{"compound": "ScIrCoSi", "space_group": "F-43m", "method": "DFT (PBEsol)", "lowest optical phonon frequency at Γ (imaginary shown as negative) [cm⁻¹]": 174.5}
{"compound": "NaAg2AlBr6", "space_group": "Fm-3m, No. 225", "method": "PET-MAD-S 1.6 (machine-learned potential)", "lowest optical phonon frequency at Γ (imaginary shown as negative) [cm⁻¹]": -89.40}
{"compound": "Co4Ni3", "space_group": "I4/mmm, No. 139", "method": "PET-OMat-S (machine-learned potential)", "lowest optical phonon frequency at Γ (imaginary shown as negative) [cm⁻¹]": 96.42}
{"compound": "Cd5ZnS3Te3", "space_group": "Cm", "method": "Stillinger-Weber (force field)", "lowest optical phonon frequency at Γ (imaginary shown as negative) [cm⁻¹]": 55.91}
{"compound": "TiCuPtAl", "space_group": "F-43m", "method": "DFT (PBEsol)", "lowest optical phonon frequency at Γ (imaginary shown as negative) [cm⁻¹]": 95.24}
{"compound": "In5GaP6", "space_group": "P3m1, No. 156", "method": "GFN1-xTB (tight binding)", "lowest optical phonon frequency at Γ (imaginary shown as negative) [cm⁻¹]": 31.07}
{"compound": "Ba2SnAs2", "space_group": "Immm, No. 71", "method": "MACE-MPA-0 (machine-learned potential)", "lowest optical phonon frequency at Γ (imaginary shown as negative) [cm⁻¹]": 54.62}
{"compound": "BaAgCuSe2", "space_group": "Cmme, No. 67", "method": "SevenNet-l3i5+D3(BJ) (machine-learned potential)", "lowest optical phonon frequency at Γ (imaginary shown as negative) [cm⁻¹]": -27.63}
{"compound": "Li6UO6", "space_group": "R-3m, No. 166", "system": "+3% biaxial strain in the (0001) plane, other dimensions held", "method": "r2SCAN+D4", "lowest optical phonon frequency at Γ (imaginary shown as negative) [cm⁻¹]": 84.44, "mean high-frequency relative permittivity": 3.014, "directionally averaged long-wavelength refractive index": 1.736, "double refraction (ne − no)": -0.076}
{"compound": "Y3LuC3", "space_group": "Cc, No. 9", "method": "SevenNet-l3i5 (machine-learned potential)", "lowest optical phonon frequency at Γ (imaginary shown as negative) [cm⁻¹]": 83.82}
{"compound": "MnCo3Fe2Ni2", "space_group": "P-4m2", "method": "DFT (PBEsol)", "remark": "not the ground state", "lowest optical phonon frequency at Γ (imaginary shown as negative) [cm⁻¹]": 166.0}
{"compound": "Ba6NiMn", "space_group": "P-31c", "method": "DFT (PBEsol)", "remark": "not the ground state", "lowest optical phonon frequency at Γ (imaginary shown as negative) [cm⁻¹]": 26.35}
{"compound": "PbBiAsS5", "space_group": "P-1, No. 2", "method": "SevenNet-0 (machine-learned potential)", "lowest optical phonon frequency at Γ (imaginary shown as negative) [cm⁻¹]": 25.83}
{"compound": "MgZnPI", "space_group": "Pmm2, No. 25", "method": "MACE-MPA-0 (machine-learned potential)", "lowest optical phonon frequency at Γ (imaginary shown as negative) [cm⁻¹]": 62.50}
{"compound": "Nb8Si", "space_group": "I4/mmm, No. 139", "method": "DFT (PBEsol)", "lowest optical phonon frequency at Γ (imaginary shown as negative) [cm⁻¹]": 77.68}
{"compound": "Cd5ZnS5Te", "space_group": "P3m1, No. 156", "method": "MACE-MPA-0 (machine-learned potential)", "lowest optical phonon frequency at Γ (imaginary shown as negative) [cm⁻¹]": 20.73}
{"compound": "CoP2O6", "space_group": "P-31m, No. 162", "method": "SevenNet-l3i5 (machine-learned potential)", "remark": "not the ground state", "lowest optical phonon frequency at Γ (imaginary shown as negative) [cm⁻¹]": 166.0}
{"compound": "LaMnNP", "space_group": "P4/nmm, No. 129", "method": "DFT (PBEsol)", "lowest optical phonon frequency at Γ (imaginary shown as negative) [cm⁻¹]": 111.6}
{"compound": "V2MoFe", "space_group": "Fm-3m, No. 225", "method": "DFT (PBEsol)", "lowest optical phonon frequency at Γ (imaginary shown as negative) [cm⁻¹]": 228.2}
{"compound": "Pd7Ag4", "space_group": "C2/m, No. 12", "method": "SevenNet-l3i5 (machine-learned potential)", "lowest optical phonon frequency at Γ (imaginary shown as negative) [cm⁻¹]": 62.15}
{"compound": "Mg2Co2Pb", "space_group": "P4/mbm, No. 127", "method": "SevenNet-l3i5 (machine-learned potential)", "remark": "doubtful: it relaxed to a cell whose proportions differ from the given one's by over 8%", "lowest optical phonon frequency at Γ (imaginary shown as negative) [cm⁻¹]": 27.09}
{"compound": "CdSn4S2Te3", "space_group": "I4/mmm, No. 139", "method": "PET-MAD-S 1.6 (machine-learned potential)", "lowest optical phonon frequency at Γ (imaginary shown as negative) [cm⁻¹]": -114.2}
{"compound": "Ga2Al2AsSb3", "space_group": "C2, No. 5", "method": "MACE-MPA-0 (machine-learned potential)", "lowest optical phonon frequency at Γ (imaginary shown as negative) [cm⁻¹]": 65.88}
{"compound": "CoNi5", "space_group": "P4/mmm, No. 123", "method": "DFT (PBEsol)", "lowest optical phonon frequency at Γ (imaginary shown as negative) [cm⁻¹]": 115.8}
{"compound": "KLiCdS2", "space_group": "C2/m, No. 12", "method": "SevenNet-0 (machine-learned potential)", "lowest optical phonon frequency at Γ (imaginary shown as negative) [cm⁻¹]": 43.01}
{"compound": "GaAlPSb", "space_group": "Pmc21, No. 26", "method": "SG4", "lowest optical phonon frequency at Γ (imaginary shown as negative) [cm⁻¹]": 46.11}
{"compound": "LuCo", "space_group": "R-3m", "method": "PET-OMat-S (machine-learned potential)", "lowest optical phonon frequency at Γ (imaginary shown as negative) [cm⁻¹]": 146.0}
{"compound": "Cs2InH4F", "space_group": "P4/mmm, No. 123", "method": "SevenNet-0 (machine-learned potential)", "lowest optical phonon frequency at Γ (imaginary shown as negative) [cm⁻¹]": 39.06}
{"compound": "Ti3NbFe2", "space_group": "P4/mmm, No. 123", "method": "SevenNet-0 (machine-learned potential)", "lowest optical phonon frequency at Γ (imaginary shown as negative) [cm⁻¹]": 76.83}
{"compound": "MgMn2Cl6", "space_group": "C2/m, No. 12", "method": "rVV10", "remark": "not the ground state", "lowest optical phonon frequency at Γ (imaginary shown as negative) [cm⁻¹]": 57.78}
{"compound": "In2GaB2N5", "space_group": "R3m", "method": "PET-OMat-S (machine-learned potential)", "lowest optical phonon frequency at Γ (imaginary shown as negative) [cm⁻¹]": -41.46}
{"compound": "ordered Al0.5Ga0.5", "space_group": "R-3m, No. 166", "system": "-1% biaxial strain in the (0001) plane", "method": "DFT (PBEsol)", "remark": "doubtful: the k-mesh, or the interpolation on it, may be too coarse", "lowest optical phonon frequency at Γ (imaginary shown as negative) [cm⁻¹]": 90.85}